First-principles data

InGaTe5 (Cmc21) by r2SCAN+D3(BJ) => enthalpy of formation -0.3 eV/atom
ordered Mg0.5Zn0.5S0.5Se0.5 (P-4m2), +3% biaxial strain in the (001) plane, other dimensions held by mTASK => computed band gap 4.0 eV
Li2 Pb1 Se3 Sn1 (Cm) by PET-OMAD-S (machine-learned potential) => highest Gamma-point phonon wavenumber of the calculated cell 381.8 cm^-1, ΔE_mix vs. C2/m Li2Sn2Se3 and C2/m Li2Pb2Se3 -0.580 meV atom⁻¹
Nb1 Pt2 (Fd-3m) by PBEsol+DMFT => highest long-lived on-site d-electron moment in the paramagnetic (PM) phase 0.329 μ_B, max. instantaneous d moment 1.800 μ_B, quasiparticle mass enhancement 1.169
In1 Sc2 Zr1 (P4/mmm) by HSE06 => computed band gap 0.0 eV
Pt1 Ta7 (I4/mmm), -1.5% uniaxial strain along [100] by PBEsol (remark: without LO-TO splitting) => highest phonon wavenumber at q = 0 (without LO–TO splitting) 193 cm^-1
Ca1 Ni1 Se2 (Cmcm) by HSEsol (remark: without LO-TO splitting) => highest phonon wavenumber at q = 0 (without LO–TO splitting) 331 cm^-1
Ba1 Sn1 Te2 (P4/mmm) by HSE06 (remark: doubtful: it includes the strain energy of another functional's geometry) => ΔE_mix vs. Fm-3m SnTe and Fm-3m BaTe 115.3 meV atom⁻¹